First-principles data

Task: estimate the r2SCAN+rVV10 result for a shorted PbZr₀.₅Ti₀.₅O₃-based FeCAP (P4mm phase, (001) orientation) with Rh(001) electrodes (17 cation planes thick, ending in PbO, ordered alloy, fcc Rh strained to fit the film, single domain, at the interface that the polarization points toward) (remark: not checked against measurements; the electrode is strained by up to 6.0%; an interface reacted).
Answer: area-normalised count of contacts from film oxygen to electrode rhodium 3.1 per nm², min. contact length (film O to electrode Rh) 2.00 Å, average length of interfacial contacts between O atoms of the film and Rh atoms of the electrode 2.00 Å, area-normalised count of contacts from film lead to electrode rhodium 25.2 per nm², min. contact length (film Pb to electrode Rh) 2.76 Å and average length of interfacial contacts between Pb atoms of the film and Rh atoms of the electrode 3.03 Å

Q: What does r2SCAN+rVV10 give for a shorted capacitor of tetragonal (P42/nmc) Hf0.5Zr0.5O2 (100) between Rh(110) electrodes (8 cation planes thick, ordered alloy, clamped to the polar phase's lattice, pseudocubic indices, fourfold axis in the plane along the polar phase's long axis, fcc Rh strained to fit the film, abrupt single-domain model, at the wider of its two interfaces) (remark: not checked against measurements; the film didn't stay uniform, so its phase and any polarization are only the starting ones; the film reconstructed here)?
A: The area-normalised count of contacts from film oxygen to electrode rhodium is 7.6 per nm², the min. contact length (film O to electrode Rh) is 1.99 Å, the average length of interfacial contacts between O atoms of the film and Rh atoms of the electrode is 2.04 Å, the area-normalised count of contacts from film zirconium to electrode rhodium is 8.8 per nm², the min. contact length (film Zr to electrode Rh) is 2.74 Å and the average length of interfacial contacts between Zr atoms of the film and Rh atoms of the electrode is 3.24 Å.